Computed values

Crystal	Space group	Case	Method	Result
triclinic Mo7Ta16AuO48	No. 2	-	r2SCAN+U	D_calc 8.70 g/cm^3; signed distance to the hull of all other phases (positive above) 179 meV/atom
triclinic W4Mg3O16	No. 2	-	r2SCAN+U	D_calc 6.49 g/cm^3; signed distance to the hull of all other phases (positive above) 119 meV/atom
triclinic Nd3Cu2HfPO28S3Te4	No. 1	-	r2SCAN+U	D_calc 5.26 g/cm^3; signed distance to the hull of all other phases (positive above) 26 meV/atom
NbO(PO4)	P4/n	-	r2SCAN+rVV10	D_calc 4.12 g/cm^3; signed distance to the hull of all other phases (positive above) -52 meV/atom; E_coh 6.22 eV/atom
hexagonal Sn2PbRh3	No. 191	NSP calculation	r²SCAN	D_calc 10.50 g/cm^3; E_coh 4.67 eV/atom; electronic density of states at the Fermi level N(E_F) 0.285 per eV per atom
tetragonal SnHg2Ag2NbZr14	No. 84	-	r2SCAN+rVV10	D_calc 8.26 g/cm^3; signed distance to the hull of all other phases (positive above) 40 meV/atom; E_coh 5.26 eV/atom; electronic density of states at the Fermi level N(E_F) 0.60 per eV per atom
tetragonal Hf3Se2	No. 139	-	optB86b-vdW	D_calc 11.00 g/cm^3; signed distance to the hull of all other phases (positive above) 37 meV/atom; electronic density of states at the Fermi level N(E_F) 0.33 per eV per atom
cubic Hf4Bi4Ba3K5O24	No. 215	-	DFT-LDA	D_calc 7.56 g/cm^3; signed distance to the hull of all other phases (positive above) 8 meV/atom; electronic density of states at the Fermi level N(E_F) 0.36 per eV per atom